Simulation summary

| Crystal | Space group | Theory | Result | observed |
|---|---|---|---|---|
| hexagonal lithium borohydride | - | r²SCAN | orientationally averaged clamped-ion permittivity 2.36 | - |
| W2MoTe6 | P3m1 | r2SCAN+rVV10 and r2SCAN | orientationally averaged clamped-ion permittivity 13.83 | - |
| InGaAsP | R3m | r2SCAN+rVV10 and r2SCAN | orientationally averaged clamped-ion permittivity 11.24 | - |
| hexagonal lithium peroxide | - | r²SCAN | orientationally averaged clamped-ion permittivity 2.90; mean static relative permittivity εs 8.0; mean polar optical phonon energy 74 meV; average phonon energy ⟨ħω⟩ 51 meV | - |
| NdTm3S6 | P2_1/m | r²SCAN | orientationally averaged clamped-ion permittivity 6.30; mean static relative permittivity εs 15.5; mean polar optical phonon energy 37 meV; average phonon energy ⟨ħω⟩ 23 meV | - |
| cadmium selenide (CdSe) | P6_3mc | r2SCAN+rVV10 and r2SCAN | orientationally averaged clamped-ion permittivity 6.44 | CdSe (phase not stated): electronic permittivity = 6.2 (optical frequency) |
| Ba3P2S8 | P-3m1 | r2SCAN+rVV10 and r2SCAN | orientationally averaged clamped-ion permittivity 4.83 | - |
| AgZnInTe3 | Cm | r2SCAN+rVV10 and r2SCAN | orientationally averaged clamped-ion permittivity 9.14 | - |